When GdAgAl3 [I4mm] is calculated with DFT-r2SCAN, the D_calc is 5.81 g/cm3, the energy above the lowest-energy combination of other phases is -1 meV atom⁻¹, the crystal binding energy relative to isolated atoms is 3.93 eV/atom and the density of states at the Fermi level is 0.25 per eV per atom. When MgB2Te2Cl2 [P3m1] is calculated with r2SCAN+rVV10, the D_calc is 4.11 g/cm3, the energy above the lowest-energy combination of other phases is 98 meV atom⁻¹ and the crystal binding energy relative to isolated atoms is 4.01 eV/atom. We ran r2SCAN+D4 on As2Te9Cl4 [C2] and found that its D_calc is 4.60 g/cm3 and its energy above the lowest-energy combination of other phases is 42 meV atom⁻¹. When Na3MoCl6 [P-31c] is calculated with DFT-PBE, the D_calc is 2.41 g/cm3, the energy above the lowest-energy combination of other phases is 9 meV atom⁻¹ and the crystal binding energy relative to isolated atoms is 3.29 eV/atom. We ran r2SCAN+U on Ca2CrWO6 [P21/c] and found that its D_calc is 6.02 g/cm3. We ran r2SCAN+U on SrMnCl4 [I41/a] and found that its D_calc is 2.97 g/cm3 and its energy above the lowest-energy combination of other phases is 16 meV atom⁻¹. We ran r2SCAN+rVV10 on NaPd4P2 [Cmmm] and found that its D_calc is 7.81 g/cm3, its energy above the lowest-energy combination of other phases is -1 meV atom⁻¹, its crystal binding energy relative to isolated atoms is 4.26 eV/atom and its density of states at the Fermi level is 0.34 per eV per atom. When GdAlBr [P-3m1] is calculated with r2SCAN+rVV10, the D_calc is 5.33 g/cm3, the energy above the lowest-energy combination of other phases is 76 meV atom⁻¹, the crystal binding energy relative to isolated atoms is 4.37 eV/atom and the density of states at the Fermi level is 0.32 per eV per atom. We ran DFT-r2SCAN on NaNiIO6 [P312] and found that its D_calc is 4.62 g/cm3, its energy above the lowest-energy combination of other phases is -7 meV atom⁻¹ and its crystal binding energy relative to isolated atoms is 3.51 eV/atom. When RbAgO [I4/mmm] is calculated with r2SCAN+rVV10, the D_calc is 4.89 g/cm3, the energy above the lowest-energy combination of other phases is -36 meV atom⁻¹ and the crystal binding energy relative to isolated atoms is 3.14 eV/atom. When YBr3 [R-3] is calculated with r2SCAN+D4, the D_calc is 3.87 g/cm3 and the energy above the lowest-energy combination of other phases is -251 meV atom⁻¹. In experiments on it, the density is 3.95 g/cm³ (FeCl3 type). When CuF2 [Pca21] is calculated with r2SCAN+rVV10, the D_calc is 4.98 g/cm3, the energy above the lowest-energy combination of other phases is 20 meV atom⁻¹ and the crystal binding energy relative to isolated atoms is 3.80 eV/atom. As measured, CuF2 (P21/c) has a density of 4.85 g/cm³ and a cohesive energy of 3.55 eV per atom (heats of formation). We ran r2SCAN+rVV10 on NbMo3Mn3 [P-6m2] and found that its D_calc is 8.94 g/cm3, its energy above the lowest-energy combination of other phases is 105 meV atom⁻¹, its crystal binding energy relative to isolated atoms is 4.97 eV/atom and its density of states at the Fermi level is 0.64 per eV per atom. When Sr2ZrCl8 [P21/c] is calculated with r2SCAN+rVV10, the D_calc is 2.96 g/cm3, the energy above the lowest-energy combination of other phases is 68 meV atom⁻¹ and the crystal binding energy relative to isolated atoms is 4.37 eV/atom. When ScMg3 [Fm-3m] is calculated with DFT-r2SCAN, the D_calc is 2.18 g/cm3, the crystal binding energy relative to isolated atoms is 2.32 eV/atom and the density of states at the Fermi level is 0.523 per eV per atom. We ran r2SCAN+U+rVV10 on PbFeBr4 [C2/m] and found that its D_calc is 5.29 g/cm3 and its energy above the lowest-energy combination of other phases is 53 meV atom⁻¹. When GdYTi3N5 [R3m] is calculated with DFT-r2SCAN, the D_calc is 6.73 g/cm3, the energy above the lowest-energy combination of other phases is 119 meV atom⁻¹, the crystal binding energy relative to isolated atoms is 6.41 eV/atom and the density of states at the Fermi level is 0.34 per eV per atom. We ran r2SCAN+U on CrF3 [Fddd] and found that its D_calc is 3.71 g/cm3 and its energy above the lowest-energy combination of other phases is 61 meV atom⁻¹. In experiments on CrF3 (R-3c), the density is 3.8 g/cm³ (288 to 298 K). When Ni2Be9B [R3m] is calculated with DFT-r2SCAN, the D_calc is 3.72 g/cm3, the energy above the lowest-energy combination of other phases is -3 meV atom⁻¹, the crystal binding energy relative to isolated atoms is 4.38 eV/atom and the density of states at the Fermi level is 0.16 per eV per atom. When VO2 [Pca21] is calculated with r2SCAN+U, the D_calc is 4.69 g/cm3 and the energy above the lowest-energy combination of other phases is -24 meV atom⁻¹. In the lab, VO2 (monoclinic, P21/c) shows a density of 4.65 g/cm³ (X-ray density). When Cs4AgH3 [Pm-3m] is calculated with DFT-r2SCAN, the D_calc is 3.32 g/cm3, the energy above the lowest-energy combination of other phases is 113 meV atom⁻¹ and the crystal binding energy relative to isolated atoms is 1.66 eV/atom. When ZrNiGa [P63/mmc] is calculated with DFT-r2SCAN, the D_calc is 7.67 g/cm3, the energy above the lowest-energy combination of other phases is 92 meV atom⁻¹, the crystal binding energy relative to isolated atoms is 4.99 eV/atom and the density of states at the Fermi level is 0.86 per eV per atom. We ran r2SCAN+rVV10 on ThTe3 [P21/m] and found that its D_calc is 7.15 g/cm3, its energy above the lowest-energy combination of other phases is -24 meV atom⁻¹ and its crystal binding energy relative to isolated atoms is 4.63 eV/atom. Measurements on it find a density of 7.44 g/cm³ (monoclinic, X-ray). We ran DFT-r2SCAN on Fe2SiN3 [Cmc21] and found that its D_calc is 4.75 g/cm3, its energy above the lowest-energy combination of other phases is 62 meV atom⁻¹, its crystal binding energy relative to isolated atoms is 5.25 eV/atom and its density of states at the Fermi level is 0.23 per eV per atom.